Task: estimate the RPBE//r²SCAN+rVV10 result for the ligand transfer F* + Hhfac → hfac* + HF, which hands hfac to the added Hf atom (originally bonded to 6 F) on HfF4(100) with one added HfF4 unit (cell area 1.52 nm²) (remark: not checked against measurements).
Answer: energy of the most stable bound configuration located relative to reactants at infinite separation 0.65 eV

Task: estimate the DFT-r2SCAN result for titanium aluminum carbide (Ti2AlC) (space group P6_3/mmc) (MAX-phase structure under uniaxial tensile stress along [10-10], lateral and shear stresses relaxed to zero).
Answer: strain perpendicular to both the pulling direction and [-12-10] at 1% axial extension -0.2 %, strain perpendicular to both the pulling direction and [-12-10] at 2.5% axial extension -0.4 %, strain perpendicular to both the pulling direction and [-12-10] at 5% axial extension -0.9 %, strain perpendicular to both the pulling direction and [-12-10] at 7.5% axial extension -1.3 %, strain perpendicular to both the pulling direction and [-12-10] at 10% axial extension -1.7 % and strain perpendicular to both the pulling direction and [-12-10] at 12.5% axial extension -2.2 %

Task: estimate the r²SCAN on HSE06 geometries result for Sr on Hf's site next to Ta on Hf's site in HfO2 (space group Pca21) (charge -2, spin 1/2, about C1 symmetry, nucleus: O with 3 Hf at 2.12 to 2.28 Å and 1 Ta at 2.15 Å, 2.15 Å from the atom with the most spin) (remark: the electron may be partly the host's own; in a test radical the isotropic part was over 25% off the all-electron value).
Answer: isotropic ¹⁷O hyperfine constant A_iso -2.42 MHz and anisotropic part b of the ¹⁷O hyperfine interaction (A∥ = a_iso + 2b) -3.14 MHz

Q: What does harmonic transition-state theory on optB88-vdW//rev-vdW-DF2 give for the reaction SiHCl3* → SiHCl2* + Cl* on Si-terminated TaSi2(10-12) precovered with 6.5 I per nm² (1.53 nm² cell) (remark: the same calculation in rev-vdW-DF2 missed its lab check on clean surfaces' barriers; the surface itself rearranges; the layer rearranges into a higher form than its reference, and a lower one may exist; an adsorbed state may be short-lived; the search may have missed a lower arrangement of the layer)?
A: The log10 of the reverse rate constant in s⁻¹ at 300 °C, per site at unit coverages is -1.8.

Task: estimate the DFT-HSE06 result for a vacant aluminum site complexed with a nitrogen atom occupying an oxygen lattice site in theta-Al2O3 (charge +1, spin 1/2, on the Al site with 4 O at a mean 1.77 Å and the O site with 3 Al at a mean 1.83 Å, about C1 symmetry, nucleus: Al with 6 O at 1.83 to 2.07 Å, 3.12 Å from the atom with the most spin) (remark: the isotropic part lacks core polarization).
Answer: ²⁷Al Fermi contact coupling A_iso 15.9 MHz and b(²⁷Al) = (A∥ − A_iso)/2 2.45 MHz

Task: estimate the HISS result for a titanium atom occupying a lanthanum lattice site in A-type La2O3 (μ_tot(q = -1) = 0 μB, μ_tot(q = -2) = 1 μB) (remark: the spin is unsure; a lower electronic state was found; this method missed its lab check).
Answer: (1-/2-) double acceptor level above the valence band 5.38 eV and (1-/2-) double acceptor level below the conduction band 0.51 eV

Q: What does G0W0@ωB97X-D3(BJ)//ωB97X-D3(BJ) give for gaseous SnCl3(NC4H8) (name: trichloro(pyrrolidino)tin) (remark: not checked against measurements)?
A: The electron binding energy of occupied level 2, numbered downward from the highest with degenerate levels taken together is 11.8 eV, the electron binding energy of occupied level 3, numbered downward from the highest with degenerate levels taken together is 12.0 eV, the electron binding energy of occupied level 4, numbered downward from the highest with degenerate levels taken together is 12.1 eV, the electron binding energy of occupied level 5, numbered downward from the highest with degenerate levels taken together is 12.3 eV, the electron binding energy of occupied level 6, numbered downward from the highest with degenerate levels taken together is 12.6 eV and the electron binding energy of occupied level 7, numbered downward from the highest with degenerate levels taken together is 13.1 eV.

Q: What does PBEsol on HSE06 geometries give for a nickel interstitial defect complexed with a selenium substitutional in Si (charge +1, spin 1/2, about Cs symmetry, nucleus: Si with 4 Si at 2.35 to 2.36 Å, 7.89 Å from the atom with the most spin, mean of 2 alike) (remark: probably depends on the cell's size)?
A: The spin density integrated over the atom's Voronoi cell is 0.010 electrons.

Task: estimate the r²SCAN-D4/SMD//B3LYP-D4 result for the aqueous reaction Si(OH)3-NH2 + HF2⁻ (Si–N scission, SiN_x cluster model) (no further explicit waters, etchant at 1 mol/L, associative path) (remark: this method missed its lab check; the change with temperature is unreliable; with so few waters the barrier may be far off; ωB97M-V's Si-N barriers are far below those from measured etch rates).
Answer: decadic logarithm of the Eyring–Polanyi rate per bond in s⁻¹ at 80 °C with etchant at 1 mol dm⁻³ 4.3

Q: What does r²SCAN+rVV10 give for a ferroelectric o-phase (Pca21) Hf0.5Zr0.5O2 (001) layer between two grounded Ta-terminated TaN (111) contacts (8 cation planes thick, ordered alloy, rock-salt TaN strained to fit the film, abrupt single-domain model, polarization counted from cubic fluorite, with 1/2 O removed and 1/2 N added for each outermost cation at its top interface, polarized away from the top interface, at the interface that the polarization points toward) (remark: not checked against measurements; an electrode reconstructed)?
A: The number of contacts per unit area between film Zr and electrode Ta atoms is 16.4 per nm², the minimum d(Zr–Ta) across the interface (film Zr, electrode Ta) is 2.92 Å and the average Zr(film)–Ta(electrode) bond length is 3.37 Å.

Q: What does r²SCAN-D4//ωB97X-D3(BJ) give for the gas-phase formation of TiClF3 and TiCl3F from TiF4 and TiCl4 via ligand exchange (remark: not checked against measurements; DFT didn't confirm the whole path)?
A: The singlet TS enthalpy at 298 K with respect to the isolated reactants (step 1 of 2) is -10.6 kJ/mol.

Task: estimate the r²SCAN+rVV10 result for the reaction Al-N-H* + Si2Cl6 → Al-N-Si(SiCl3)Cl2* + HCl (next cycle's ligand exchange; following N-H* + AlMe3 → N-AlMe2* + CH4 and then N-AlMe2* + NH3 → N-AlMe(NH2)* + CH4 and then N-AlMe(NH2)* + NH3 → N-Al(NH2)2* + CH4; the grafted Al is bonded to one N and two NH2 of the surface; SiCl3 = trichlorosilyl) on β-Si3N4(0001) with NH2 at 6.0 × 10¹⁴ cm⁻² and NH at 6.0 × 10¹⁴ cm⁻² (simulation cell of area 1.50 nm²) (remark: not checked against measurements).
Answer: energy of adsorption of the unreacted species (exothermic taken as negative) -1.70 eV, ΔE_rxn (separated reactants → separated products) -0.47 eV, final-state energy with the by-product desorbed, referenced to the isolated reactants (best site found) -0.88 eV, relative energy of the adsorbed product state before desorption (separated reactants = 0) -1.46 eV and energy of desorption of the volatile reaction product 0.99 eV

Task: estimate the r²SCAN ΔSCF result for an O atom (neighbours Ga at 1.98 Å (which has 4 O), Zn at 2.11 Å (4 O), In at 2.12 Å (5 O), Ga at 2.22 Å (5 O); 2.39 Å from the defect) at an O vacancy (charge 0; the missing O was bonded to 3 In and 1 Ga; nearest metals In at 1.5 Å, Ga at 1.8 Å, In at 2.3 Å, In at 2.4 Å and Zn at 3.0 Å) in amorphous In-Ga-Zn oxide (In:Ga:Zn = 3:1:2) (remark: not checked against measurements; a learned potential made the glass; it may ionize in a larger cell).
Answer: O 1s XPS binding energy shift vs. the mean over O atoms in the defect-free film 0.01 eV

Task: estimate the r²SCAN on HSE06 geometries result for Os on Al's site in wurtzite AlN (space group P63mc) (charge -1, spin 1, about C3v symmetry, nucleus: N with 3 Al at 1.87 Å and 1 Os at 2.17 Å, 2.17 Å from the atom with the most spin) (remark: in a test radical the isotropic part was over 25% off the all-electron value).
Answer: ¹⁴N isotropic hyperfine coupling constant -0.23 MHz and nitrogen-14 anisotropic hyperfine parameter (A∥ − a)/2 -0.51 MHz

Task: estimate the ωB97M-V//r²SCAN+rVV10 result for the reaction Ni* + 2 F* + HBr(g) → Ni vacancy + NiFBr(g) + HF(g) at a top Ni atom (originally bonded to 5 F) on NiF2(110) (cell area 1.20 nm²) (remark: r2SCAN+rVV10 missed its lab check on which materials etch).
Answer: total reaction energy per atom removed 4.95 eV

Task: estimate the optB86b-vdW on r²SCAN geometries result for vacancy-assisted scandium migration in intermetallic Ni2Al3 (space group P-3m1) (substitutional on the Al site, paired with V_Al) (remark: not checked against measurements; the host rearranges differently round the pair and the lone vacancy; in the lowest pair an atom of Ni has filled the Al vacancy and left its own site empty).
Answer: solute–vacancy binding energy (positive = attractive) 0.73 eV